First-principles data

- MgRh2P (Cmcm): DFT (r2SCAN) states at the Fermi level 0.38 per eV per atom
- tetragonal ErAu2 (I4/mmm): DFT (r2SCAN) states at the Fermi level 0.32 per eV per atom
- Pt2Te (Cmcm): r2SCAN+rVV10 states at the Fermi level 0.64 per eV per atom
- tetragonal ZrCo2B2 (I4/mmm): DFT (r2SCAN) states at the Fermi level 0.34 per eV per atom